Simulation summary

The band of the Si-O stretch of O bonded to Hf and Si (mixed with the symmetric Hf-O stretch of O bonded to Hf and Si; motion of the slab's own bonds; the higher in wavenumber of 2 such; one mode per cell) at the reacting site before the step (O)2HfCl2* + H2O → (O)2HfCl(OH)* + HCl (earlier: HfCl4 binds at O-H and loses Cl as HCl, then the grafted group loses Cl as HCl to another O-H) on amorphous SiO2 with a surface OH density of 4.1 nm⁻² (in-plane cell area of 1.5 nm²) was studied in HSE06-D3(BJ) (remark: not checked against measurements; one small patch, and a learned potential made the glass), where its IR intensity per cell from the dynamic dipole normal to the surface equals 400 km/mol.